DFT results

Si0.5Ge0.5(100)-(2×1), one H on each dimer atom, with 6.5 H nm⁻² subsequently substituted by I, removal of one surface atom as GeI(g), 1.23 nm² cell
functional: r2SCAN+rVV10
remark: not checked against measurements; an upper bound; one random arrangement of the alloy
energy of removal at the most favourable site found, using surface ligands where any are needed: 4.98 eV

amorphous WO3, OH coverage 4.1 nm⁻² (native WOx model), reaction [C4H12NSi]H* + Ru(EtCp)2 → [C4H12NSi]Ru(EtCp)* + EtCpH (Ru(EtCp)2 = bis(ethylcyclopentadienyl)ruthenium) at a full inhibitor layer of bis(dimethylamino)dimethylsilane (bound by SiMe2(NMe2)2 + 2 H* → SiC4H13N* + C2H7N; 2.0 per nm²), less one molecule per cell,, 1.46 nm² cell
functional: rev-vdW-DF2//r2SCAN+rVV10
remark: not checked against measurements; one patch of a glass that a learned potential made
ETS relative to the separated reactants: 2.45 eV
reaction barrier from the adsorbed state: 3.46 eV
adsorbed-product state energy with respect to the isolated reactants: 1.51 eV

rhombohedral indium gallium zinc oxide (ZnInGaO4) (R3m), W substituting for In (WIn)
functional: DD-RSH-CAM
nearest-neighbour distance dNN of W (neighbour: O), charge +3: 1.87 Å
displacement of W from the lattice site in charge state +3: 0.10 Å
nearest-neighbour distance dNN of W (neighbour: O), charge +2: 1.94 Å
displacement of W from the lattice site in charge state +2: 0.05 Å
nearest-neighbour distance dNN of W (neighbour: O), charge +1: 2.03 Å
displacement of W from the lattice site in charge state +1: 0.01 Å

reaction Ru(acac)* → Ru* + acac* on Ru(0001), acac: acetylacetonate
functional: r2SCAN+rVV10//rev-vdW-DF2
remark: this method puts whole depositions too far uphill
ΔE_rxn (species adsorbed separately): -0.29 eV

α-gallium oxide, As interstitial defect (As_{i})
functional: DD-RSH-CAM
remark: a lower state may be missing; the host's gap may be too wide; this method missed its lab check
charge-state transition level (3+/+) referenced to the VBM: 4.44 eV
charge-state transition level (3+/+) under the CBM: 1.46 eV

cubic Mg4 P6 Rh7 (Im-3m), r2SCAN structure
functional: r2SCAN
Sharvin conductance per unit area through the (001) plane: 0.234 ×10¹⁵ S/m²
Sharvin conductance per unit area through the (110) plane: 0.249 ×10¹⁵ S/m²
Sharvin conductance per unit area through the (111) plane: 0.258 ×10¹⁵ S/m²

gas-phase dissociative electron attachment e⁻ + Ir(Me-amd)(CO) → Ir(CO)⁻ + Me-amd, Me-amd: N,N'-dimethylacetamidinato
functional: B2GP-PLYP-D3(BJ)//ωB97X-D3(BJ)
remark: not checked against measurements
thermochemical threshold Eth(0 K): 2.29 eV

adsorbed C2H5 on Hf/N-terminated HfN(100)
functional: RPBE//rev-vdW-DF2
remark: the same calculation in rev-vdW-DF2 missed its lab check; the program warned about an electronic state
formation energy referenced to gas-phase CH4 and H2: 1.23 eV

WCl5 + N2H4 → W(NH2NH)Cl4 + HCl protolysis transition state in the gas phase, doublet path, step 1 of 2
functional: ωB97X-D3(BJ)
separation of the hydrogen and chlorine atoms between which the reaction forms a bond: 2.03 Å
bond order (Mayer) of the H–Cl bond formed on going from reactants to products: 0.22

CO adsorbed on the hydroxylated bixbyite Y2O3 (111) surface (3.1 bridging OH nm⁻²), coverage 0.52 per nm², intact
functional: r2SCAN+rVV10
shortest C_ads–Y_surf bond distance: 2.71 Å
maximum adsorption-induced C–O bond length change: 0.004 Å

gaseous Ta(SH), name: (sulfanyl)tantalum
functional: B2GP-PLYP-D3(BJ)//ωB97X-D3(BJ)
remark: not checked against measurements; spin-contaminated
vertical detachment energy (VDE) of the anion: 1.00 eV

hydroxylated rutile SnO2(110), with 4.7 terminal OH and 4.7 bridging OH per nm², after adsorbing 3.1 HF per nm², 1.29 nm² cell
functional: r2SCAN+rVV10
remark: sensitive to the slab's thickness
initial mean Bader charge on lifted surface O with 1 bonds to added H: -1.24 e
average Bader atomic charge after the modification, for lifted surface O bonded to 1 of the added H: -1.22 e